CH3N(CH2)CH2 adsorbed on Al/Ir-terminated IrAl(110) by optB88-vdW//rev-vdW-DF2 (remark: the same calculation in rev-vdW-DF2 missed its lab check) -> formation energy w.r.t. CH4(g) + NH3(g) + H2(g) 1.98 eV
α-cristobalite SiO2(101) with 4.9 Q³ silanols/nm², intact adsorbed HNMe2, at a coverage of 0.61/nm² by r2SCAN on r2SCAN+rVV10 geometries -> E_vac(with adsorbate) − E_vac(without adsorbate) -0.50 eV
Ag(111) with a single Ag adatom by transition-state theory on PBEsol with r2SCAN+rVV10's prefactor (remark: the same calculation in r2SCAN+rVV10 missed its lab check on barriers; only a scale, as the barrier is under 3 kT) -> per-path rate constant for hopping in the lowest-barrier direction at 25 °C 9.4e+10 s⁻¹, per-path rate constant for hopping in the lowest-barrier direction at 100 °C 1.6e+11 s⁻¹, per-path rate constant for hopping in the lowest-barrier direction at 250 °C 2.9e+11 s⁻¹, per-path rate constant for hopping in the lowest-barrier direction at 400 °C 4.1e+11 s⁻¹
the gas-phase ion-pair formation e⁻ + AlH3(py) → AlH2(py)⁺ + H⁻ + e⁻, py: pyridine by ωB97M-V//ωB97X-D3(BJ) (remark: not checked against measurements) -> Eth (thermochemical, 0 K) 7.82 eV
Al(N(CH3)2)Br2(ad) dissociation to Al(N(CH3)2)Br(ad) + Br(ad) over Al3Ti(110) (Al termination) by optB88-vdW//rev-vdW-DF2 (remark: the same calculation in rev-vdW-DF2 missed its lab check) -> activation energy from the adsorbed reactant 0.16 eV, transition-state energy relative to the gas-phase reactant -2.41 eV
TiN (100), bare, tetrakis(dimethylamido)molybdenum adsorbed on a full inhibitor layer of butanethiol (bound by BuSH → C4H9S* + ½ H2; 5.6 per nm²), less one molecule per cell,, 10 Pa gas pressure, 1.78 nm² cell by transition-state theory on optB88-vdW//r2SCAN+rVV10 (remark: not checked against measurements; its electronic state is in doubt; the reference layer relaxed to a lower form; with estimated vibrations) -> log10(θ) at adsorption-desorption equilibrium for the intact molecule, 250 °C, reactions ignored -6.4
indium gallium zinc oxide (R3m, #160), vacancy on the O sublattice, ordered structure, O site coordinated by 3 Ga and 1 Zn, neutral charge state, directionally averaged by PBEsol (partly with r2SCAN force constants) + T-matrix and Boltzmann transport (remark: the same calculation in r2SCAN missed its lab check; the real, disordered material conducts heat much less well; a lower structure may have been missed; this charge state may not be the stable one) -> lattice thermal conductivity κL (300 K, 1e17 defects/cm³) 23.2 W/(m·K), lattice thermal conductivity at room temperature for a defect concentration of 1 × 10¹⁸ cm⁻³ 23.2 W/(m·K), 300 K lattice thermal conductivity at a defect density of 1E19 cm-3 22.7 W/(m·K), lattice contribution to the thermal conductivity at room temperature with 1 × 10²⁰ defects per cm³ 19.7 W/(m·K), κph (T = 300 K, n_def = 1 × 10²¹ cm⁻³) 12.4 W/(m·K)
T-phase (P42/nmc) HfO2 (100) film with 8 layers of metal ions and vacuum on both sides, indices w.r.t. 3.6×3.6×5.2 Å cell, 1×2 in-plane repeat, clean by r2SCAN+rVV10 (remark: not checked against measurements; it may have no barrier to the lower form; only metastable) -> average Bader charge on the cations of cation plane 7, counting from the surface of higher vacuum energy 2.64 e, average Bader charge on the cations of cation plane 8, counting from the surface of higher vacuum energy 2.60 e